Computed values

Compound; Case; Theory; Remark; Kinetic energy of the projectile (at 27.7 fs) [eV]; Kinetic energy of the projectile (at 32.4 fs) [eV]; Kinetic energy of the projectile (at 41 fs) [eV]; Kinetic energy of the projectile (at 53.2 fs) [eV]; Kinetic energy of the projectile (at 96.1 fs) [eV]; Kinetic energy of the projectile (at 134.6 fs) [eV]
Si(100)-(2×1), with one H on each dimer atom; one impact of a neutral 50 eV Ar atom, incident at 55° from the normal, on a line that passes 1.07 Å from H 1.4 Å above the top and 1.85 Å from Si at the top, slab at 0 K, depths below the host's highest atom, negative above it; r2SCAN molecular dynamics; one trajectory, not a mean; 39.96; 34.92; 17.41; 10.14; 5.03; 4.58